DFT results

Compound  Case  Theory  Remark  ΔE_seg(Ga) relative to the middle of the film, < 0 if favorable [eV per Ga]
free-standing Hf0.5Zr0.5O2 slab (parent phase: monoclinic P21/c, orientation: (001), cation layers: 6)  Hf–Zr plane-alternated film, 2×1 periodicity, bare, 2 Ga_Hf and 1 V_O per cell of area 53 Å², dopants in the second cation layer on the lower-vacuum-level side of the undoped film  r2SCAN on r2SCAN+rVV10 geometries  the same calculation in r2SCAN+rVV10 missed its lab check; includes a lasting rearrangement of the host; the doped film is only metastable with the dopants in the middle  -0.224